[HSE06] Ge5Si3 in P-4m2 (remark: doubtful: it includes the strain energy of another functional's geometry): formation enthalpy = 0.01 eV per atom
[PBEsol] AuAg2Sn2 in Pmma, on the lattice of AuCo2Sn2: near-Fermi-level density of states (DOS, window half-width ≈ 0.2 eV) = 0.319 states/eV per atom
[HSE06] TiAu6Zn in P4/mmm (remark: doubtful: it relaxed to a cell whose proportions differ from the given one's by over 8%): V/N = 17.2 Å3/atom
[PET-OMAD-S (machine-learned potential)] ZrW3 in Immm: V/N = 16.8 Å3/atom
[LDA] BiVCl6 in R-3, +2% [0001] uniaxial strain, lateral dimensions fixed: near-Fermi-level density of states (DOS, window half-width ≈ 0.2 eV) = 0.747 states/eV per atom, near-E_F spin polarization = 100 %, max. atomic spin moment m_s = 1.750 μB, elastic strain energy = 2.011 meV per atom, longitudinal stress in uniaxial tension (+) or compression (−) = 1.336 GPa
[HSE06] Cu5WSi4 in P4/mmm (remark: without LO-TO splitting): top zone-centre optical mode = 302 1/cm
[r2SCAN] In2AlSb3 in Imm2: V/N = 33.2 Å3/atom
[HSE06] YTeF in P4/nmm: theoretical VBM–CBM gap = 1.05 eV
[HSE06+D3] SrPbBi4O8 in Cm, on the lattice of BaSrBi4O8 (remark: doubtful: it relaxed to a cell whose proportions differ from the given one's by over 8%): theoretical lowest direct band-gap energy E_dir = 3.624 eV
[LDA] Hf2ZrSn2Se10 in P-3m1, +2% equibiaxial strain in (0001): theoretical VBM–CBM gap = 0.39 eV
[rev-vdW-DF2] AlGaSe2Te in R3m, P = 8 GPa: V/N = 20.6 Å3/atom
[WC] AgCu5 in P-62m (remark: doubtful: it includes the strain energy of another functional's geometry): formation enthalpy = 0.07 eV per atom